Y migration by the vacancy mechanism in Ru2Al3 in I4/mmm (on Al's site, paired with a vacancy of Al) was studied in RPBE on r2SCAN geometries (remark: the same calculation in r2SCAN missed its lab check; an upper bound), where its activation energy of diffusion at a fixed vacancy concentration equals 1.23 eV.
A Mo atom (in ClMoO2; bonded to 2 O and Cl, and to As of the surface) of the adsorbed product of the step MoO2Cl2 → MoO2Cl* + Cl* on bare InAs (110) substrate (0.64 nm⁻² coverage) was studied in r2SCAN ΔSCF on r2SCAN+rVV10 geometries (remark: its lab check passed, but had no case like this; its calibration, in a metal, may not carry over; the product may have lower forms; less sure, as electrons probably drifted into a level that the hole pulls down; functionals disagree widely; less sure for a transition metal in a compound), where its Mo 3d5/2 core-level binding energy (CLBE, from the surface's pre-adsorption vacuum level, aligned to one measured peak) equals 235.63 eV.
Within transition-state theory with Eckart tunneling on r2SCAN-D4//ωB97X-D3(BJ), the gas-phase formation of RuH$_2$(O)F$_2$ and SiH$_3$F from RuH(O)F$_3$ and SiH$_4$ via ligand exchange (remark: not checked against measurements; a species has a lower, rearranged form) is found to have a log10(k$_∞$/cm³ molecule⁻¹ s⁻¹) at 100 °C of -20.6, a log10(k$_∞$/cm³ molecule⁻¹ s⁻¹) at 200 °C of -19.1, a log10(k$_∞$/cm³ molecule⁻¹ s⁻¹) at 300 °C of -18.1 and a log10(k$_∞$/cm³ molecule⁻¹ s⁻¹) at 400 °C of -17.3.
Within r2SCAN with half a core hole, an O atom (neighbours Zn at 1.92 Å (which has 4 O), Zn at 1.93 Å (4 O), Zn at 2.02 Å (3 O), Zn at 2.06 Å (5 O); 3.53 Å from the defect) at an O vacancy (charge 0; the missing O was bonded to 1 Ga and 3 Zn; nearest metals Zn at 1.7 Å, Zn at 1.8 Å, Zn at 1.9 Å, Ga at 3.0 Å and Zn at 3.2 Å) in amorphous GaZnO_x (Ga/Zn = 1/2) (broadening width 1 eV, energies corrected to reproduce the experimental peak in ZnO) (remark: not checked against measurements; a learned potential made the glass; includes a lasting rearrangement of the glass) is found to have a peak absorption cross section at the oxygen K edge (1st peak out of 2) of 1.42 Mb and an absolute height of the 2nd of 2 peaks in the oxygen K-edge absorption spectrum of 0.53 Mb.
An ordered monolayer of the thiol C6H6S (R-SH → RS* + ½ H2, R = phenyl) on bare Rh(111) (4.02 molecules per nm², 2 per cell) was studied in rev-vdW-DF2 (remark: not checked against measurements), where its work function of the unfunctionalized surface equals 5.45 eV.
Within HSE06 on r2SCAN geometries, a Ga atom (bonded to 5 O; to 4 O without the defect; 3.80 Å from the defect) at interstitial H (charge -1; as H on metal; nearest metals Zn at 1.8 Å, In at 1.9 Å, Ga at 2.9 Å, Zn at 2.9 Å and In at 3.1 Å) in a-InGaZnO (In:Ga:Zn = 1:4:1) (remark: such values missed their lab check; a learned potential made the glass; usually not the lowest form at this charge) is found to have a gallium-71 quadrupolar coupling C_Q of 22.0 MHz.
Within r2SCAN, an In atom (bonded to 5 O and 1 H; to 6 O without the defect; 2.32 Å from the defect) at an O vacancy holding one H (charge +1; as H on metal; the missing O was bonded to 2 In, 1 Ga and 1 Zn; nearest metals Ga at 1.8 Å, Zn at 2.3 Å, In at 2.6 Å, In at 2.9 Å and In at 3.1 Å) in amorphous In-Ga-Zn oxide (In:Ga:Zn = 3:1:1) (remark: such values missed their lab check, which had only other elements; a learned potential made the glass) is found to have a C_Q(¹¹⁵In) of -262 MHz and an EFG tensor asymmetry of 0.62.
Within r2SCAN, W substituting for Mo at the coincidence interface of tetragonal MoSi2(110) with Ti-terminated TiN(111) (one solute atom per 0.71 nm², matched at 4:9 surface cells, rotated by 0.1°, TiN strained by 0.9% and 0.6%) (remark: this method missed its lab check; an idealized interface, with no sites tried inside the TiN; the conductor would break within itself first) is found to have a solute-induced change in the work of separation per solute atom in the Rice-Wang model, solute on the TiN side after fracture (negative = embrittling) of 4.15 eV and a change in work of separation per unit area, solute on the TiN fracture surface of 0.94 J/m².